First-principles data

formula & symmetry & system & method & remark & result \\
\hline
methylated amorphous SiO$_{2}$ with 2.8 × 10¹⁴ Si-CH$_{3}$/cm² and 1.4 × 10¹⁴ OH/cm² (SiOCH model) & - & reaction Ru(tmm)(CO)3 → Ru(tmm)(CO)2* + CO (Ru(tmm)(CO)3 = tricarbonyl(trimethylenemethane)ruthenium) at a full inhibitor layer of butylphosphonic acid (bound by BuPO3H2 + OH* → PC4H10O3* + H2O; 0.7 per nm²), 1.45 nm² supercell, gas pressure 10 Pa & transition-state theory on HSE06-D3(BJ)//r2SCAN+rVV10 & not checked against measurements; one patch of a glass that a learned potential made; the slab may have a lower form; with estimated vibrations & log10 of the net rate per site in s⁻¹, ignoring competing reactions (150 °C) -16.2; log10 of the net rate per site in s⁻¹, ignoring competing reactions (250 °C) -13.2; log10 of the net rate per site in s⁻¹, ignoring competing reactions (350 °C) -11.2 \\
silicon & - & Sc$_{i}$ center, charge +2, spin 1/2, about C3v symmetry, nucleus: Si with 4 Si at 2.35 Å, 5.97 Å from the atom with the most spin, mean of 3 alike & HSE06 & the isotropic part lacks core polarization & isotropic ²⁹Si hyperfine coupling a -12.6 MHz; axial ²⁹Si hyperfine coupling b (A∥ = a + 2b) -0.56 MHz \\
Co(CO)(NO)* dissociation to Co(NO)* + CO* on Si-precovered CoSi(100) (Co/Si termination, 15.4 Si adatoms nm⁻²) & - & surface cell area 1.17 nm² & RPBE//rev-vdW-DF2 & the surface itself rearranges & reverse activation barrier from the separately adsorbed products 0.75 eV \\
AlHCp adsorbed on Al-terminated Al3Ta(110) & - & - & rev-vdW-DF2 & this method missed its lab check & formation energy (against Al(s), CH4(g) and H2(g)) 4.78 eV \\
hydrogen adatom on a clean iridium (111) surface & - & surface concentration 0.98E14 cm-2 & r2SCAN+rVV10 & - & deformation energy of the surface 0.05 eV; interaction energy of the deformed adsorbate and surface -2.92 eV; nonlocal dispersion term of the adsorption energy -0.04 eV; zero-point energy change on adsorption 0.18 eV; highest harmonic wavenumber of the adsorbate 2192 cm-1 \\
one added water molecule (whole or as two hydroxyls) in amorphous InGaZnO4 (cooled at 3 K/ps) & - & at a site beside a void where it rests at charge 0 as two hydroxyls, with O bonded to In at 2.18 Å, In at 2.31 Å, Zn at 2.38 Å, and O bonded to Zn at 2.05 Å, In at 2.12 Å, In at 2.38 Å & HSE06 (relaxed in HSE06) & a learned potential made the glass; not checked against measurements, and a related check on crystals missed; one site in one model & energy as two hydroxyls less that as the whole molecule -0.19 eV \\
O_3≡Si• defect near the SiO$_{2}$/Si(001) interface (model 3) & - & 3.6 angstroms inside the SiO$_{2}$ (amorphous) from interface 2 & HSE06 & one site in one model; this method missed its lab check & effective correlation energy U (charge 0) 1.78 eV \\
Pt & Fm-3m & adsorbed atomic H on the (111) surface, unreconstructed, with the B step (close-packed, with a triangular microfacet), on the vicinal (332) surface with terraces 12.8 Å wide, one H per 8.3 Å of step, with H in the terrace's middle, bonded to 1 Pt of the terrace & PBEsol & converged only to about 0.04 eV & change in the work function from the clean surface's -0.06 eV \\
polar o-HfO$_{2}$ with 6.25% of the cations replaced by Y and 1.56% of the O sites left vacant as compensation & - & (111) film, +3% biaxial strain, one Hf$_{30}$Y$_{2}$O$_{63}$ SQS & PBEsol & not checked against measurements & mean static permittivity (at fixed strain) 29.0; static permittivity normal to the film (at fixed strain) 26.6; mean optical permittivity 5.03; static permittivity along the long axis a (at fixed strain) 21.8; static permittivity along b (at fixed strain) 30.5; static permittivity along the polar axis c (at fixed strain) 34.6 \\
aqueous-phase scission of the indium–antimony bond in InCl$_{2}$(H$_{2}$O)-SbH$_{2}$ (a molecular model for InSb) by H$_{3}$PO$_{4}$ & - & pathway with the entering group first bound to the metal, at 1 M etchant with 3 more explicit waters & LC-ωPBE-D3(BJ)/SMD//B3LYP-D4 & this method missed its lab check; the metal has fewer neighbors than in many solids, so may react far more easily than its film; the metal may hold too few waters; ωB97M-V's barriers on metals are below measured ones & Gibbs energy barrier at 25 °C (largest rise from the reactants or any minimum reached first) 84.6 kJ/mol; log10 of the Eyring rate per bond in s⁻¹ (25 °C, 1 mol/L of etchant) -2.0 \\
Rh$_{2}$Ga$_{9}$ & P2$_{1}$/c, no. 14 & r2SCAN cell and atomic positions, with c > a > b & HSE06 & - & product ρλ of resistivity and mean free path (constant mean free path, from the conductivity's mean over directions) 27.6 ×10⁻¹⁶ Ω m² \\
pair of neutral Ne and Ta atoms in vacuum & - & lowest-lying state found, measured from the free-atom dissociation limit & scalar-relativistic MP2 & not checked against measurements; lacks spin-orbit coupling, which matters here & interaction energy (1.4 Å apart) 13.38 eV; interaction energy (1.5 Å apart) 8.629 eV; interaction energy (1.6 Å apart) 5.677 eV; interaction energy (1.8 Å apart) 2.480 eV; interaction energy (2 Å apart) 1.165 eV; interaction energy (2.2 Å apart) 0.639 eV \\
gaseous CF3CH=CHF & - & name: (E)-1,3,3,3-tetrafluoropropene & ωB97M-V//ωB97X-D3(BJ) & not checked against measurements; the ion is at best metastable & anion vertical detachment energy 0.97 eV \\
(0001)-oriented β-Si$_{3}$N$_{4}$ covered by NH$_{2}$ and NH species at respective areal densities of 6.0 and 6.0 per nm² & - & etch step (*N)2(*NH)SnF + HF(g) + H2O(g) → (*N)2SnF2···*NH2 + H2O(g) (HF adding across the Sn-N back bond (to *NH), with H2O as the proton's relay; Sn in place of the reacting Si atom), 1.50 nm² surface cell & transition-state theory on HSE06-D3(BJ)//r2SCAN+rVV10 & r2SCAN+rVV10 missed its lab check on barriers; a lower path may exist & log10 of the rate constant of crossing the barrier in s⁻¹ (from the adsorbed state, 25 °C) -5.6; log10 of the rate constant of crossing the barrier in s⁻¹ (from the adsorbed state, 250 °C) 1.7; log10 of the rate constant of crossing the barrier in s⁻¹ (from the adsorbed state, 600 °C) 5.7 \\
gas-phase electron-impact dissociative ionization e + SnCl(NH$_{2}$)$_{3}$ → SnCl(NH$_{2}$)$_{2}$⁺ + NH$_{2}$ + 2e & - & - & r2SCAN-D4//ωB97X-D3(BJ) & not checked against measurements & thermochemical threshold energy at 0 K 10.24 eV \\
pair of neutral In and La atoms in vacuum & - & lowest state identified, atoms colliding head-on, vs. initial relative kinetic energy & scalar-relativistic ωB97M-V & not checked against measurements & distance of closest approach (at 1 eV) 2.309 Å; distance of closest approach (at 3 eV) 2.139 Å; distance of closest approach (at 10 eV) 1.881 Å; distance of closest approach (at 30 eV) 1.599 Å; distance of closest approach (at 100 eV) 1.267 Å; distance of closest approach (at 300 eV) 0.998 Å \\
amorphous ternary oxide containing indium and gallium in a mole ratio of 1 to 5 & - & Ga atom (bonded to 6 O at 1.93 to 2.06 Å), pristine structure from quench run 2 & LAK on r2SCAN geometries & such values missed their lab check; a learned potential made the glass & quadrupole coupling C_Q of ⁷¹Ga -4.3 MHz \\
anion dissociation (SbO$_{2}$⁻ → SbO⁻ + O, gas phase) & - & - & ωB97M-V//ωB97X-D3(BJ) & not checked against measurements & dissociation energy at 0 K 4.96 eV \\
amorphous HfO2 with 6.7 OH per nm² & - & C atom (bonded to H and 2 C; one of 4 alike) of intact adsorbed MgCp2, coverage 0.84 per nm² & r2SCAN+rVV10 & one small patch, and a learned potential made the glass; partly dissociated, with a bond stretched by over 18% & bond length C-H 1.08 Å; shortest bond length C-C 1.40 Å; longest bond length C-C 1.42 Å; height above the adsorbate-free surface's top heavy atom 1.5 Å \\
the reaction Sc(cyclo[C(CH2)CHCHCHCH])* → Sc* + cyclo[C(CH2)CHCHCHCH]* on Al/Sc-terminated Al3Sc(111) & - & - & harmonic transition-state theory on optB88-vdW//rev-vdW-DF2 & the same calculation in rev-vdW-DF2 missed its lab check on barriers; a much lower path may exist; DFT didn't follow the whole path & log10 of the forward rate constant in s⁻¹ (200 °C) -7.6; log10 of the forward rate constant in s⁻¹ (300 °C) -4.0; log10 of the forward rate constant in s⁻¹ (400 °C) -1.4; log10 of the backward rate constant in s⁻¹ (300 °C, per site at unit coverages) 6.4 \\
clean (100)-oriented TiN surface & - & surface Ti atom (bonded to 5 N, and to F of the adsorbate; level with the adsorbate-free surface's top heavy atom; Ti-N 2.08 to 2.18 Å, Ti-adsorbate F 2.07 Å; one of 2 alike) beside intact adsorbed WF6, areal coverage of 0.86 per square nanometer & PBEsol ΔSCF on r2SCAN+rVV10 geometries & its lab check passed, but had no case like this & core-level Ti 2p3/2 binding-energy shift (relative to the substrate's own line) 0.09 eV \\
one F atom + free-standing SV graphene (one C vacancy) & - & at its landing spot on the sheet & r2SCAN+rVV10 & - & distance from the sheet's mid-plane 1.52 Å; Bader charge of F -0.67 e; magnetic moment in the PAW sphere of F 0.01 μB; shortest distance from the guest F to the sheet's C 1.35 Å; largest displacement of an atom of the sheet 0.99 Å; net spin moment 1 μB \\
amorphous Al2O3 on amorphous InGa3Zn2O8 & - & Zn atom (bonded to 4 O at 1.88 to 2.02 Å; 5.1 Å into the amorphous InGa3Zn2O8 from the interface) in a stack & HSE06 ΔSCF & atoms' shifts narrowly missed their lab check; one small model of the interface & core-level Zn 2p binding-energy shift (relative to the mean line inside the amorphous InGa3Zn2O8) 0.05 eV \\
the gas-phase dissociation MoO2(NMe2)2⁺ → MoO(NMe2)2 + O⁺ & - & - & ωB97M-V//ωB97X-D3(BJ) & not checked against measurements & dissociation energy at 0 K 12.30 eV \\